DFT results

DFT (r2SCAN) gives a Ga atom (bonded to 4 O; 3.04 Å from the defect) (the lower in shift of 2 such) at an O vacancy holding two H (charge 0; as two H on metals; the missing O was bonded to 3 Ga; nearest metals Ga at 1.8 Å, Ga at 2.1 Å, Ga at 2.2 Å, Ga at 3.1 Å and Zn at 3.4 Å) in a-Ga-Zn-O (cation ratio Ga:Zn = 5:1) (remark: not checked against measurements; a learned potential made the glass; with the core hole its sign may differ) a Ga 1s binding energy shift without final-state effects, relative to the Ga average in the defect-free film of -0.28 eV and a ΔEB(Ga 1s, initial state) with respect to the same site in the defect-free cell of 0.04 eV.

DFT (r2SCAN) predicts that a Ga atom (bonded to 4 O; 3.68 Å from the defect) at an O vacancy holding one H (charge +1; as H on metal; the missing O was bonded to 1 In and 2 Ga; nearest metals Ga at 1.9 Å, Ga at 2.1 Å, In at 2.2 Å, Ga at 3.6 Å and Ga at 3.6 Å) in amorphous In-Ga oxide (In:Ga = 1:5) (remark: not checked against measurements; a learned potential made the glass; without the cell's charged background, about 0.2 eV higher per unit of positive charge; with the core hole its sign may differ) has a Ga 1s binding energy shift without final-state effects, relative to the Ga average in the defect-free film of 0.16 eV and a ΔEB(Ga 1s, initial state) with respect to the same site in the defect-free cell of 0.15 eV.

DFT (r2SCAN) predicts that a Ga atom (bonded to 4 O; 3.17 Å from the defect) at an O vacancy holding one H (charge -1; as H on metal; the missing O was bonded to 2 Ga and 1 Zn; nearest metals Ga at 1.4 Å, Ga at 2.1 Å, Zn at 2.6 Å, Ga at 2.9 Å and Ga at 3.1 Å) in non-crystalline In–Ga–Zn oxide with [In]:[Ga]:[Zn] = 1:2:1 (remark: not checked against measurements; a learned potential made the glass; it may ionize in a larger cell; metals trap two of the electrons, and in HSE06 such forms are almost never as stable as charge +1; without the cell's charged background, about 0.2 eV higher per unit of positive charge; with the core hole its sign may differ) has a Ga 1s binding energy shift without final-state effects, relative to the Ga average in the defect-free film of -0.13 eV and a ΔEB(Ga 1s, initial state) with respect to the same site in the defect-free cell of -0.44 eV.

DFT (r2SCAN) predicts that a Ga atom (bonded to 4 O; 3.88 Å from the defect) at an O vacancy (charge 0; the missing O was bonded to 1 Ga and 2 Zn; nearest metals Zn at 1.4 Å, Ga at 1.7 Å, Zn at 1.9 Å, Ga at 3.1 Å and Ga at 3.4 Å) in a-Ga-Zn-O (cation ratio Ga:Zn = 1:1) (remark: not checked against measurements; a learned potential made the glass; with the core hole its sign may differ) has a Ga 1s binding energy shift without final-state effects, relative to the Ga average in the defect-free film of -0.13 eV and a ΔEB(Ga 1s, initial state) with respect to the same site in the defect-free cell of -0.20 eV.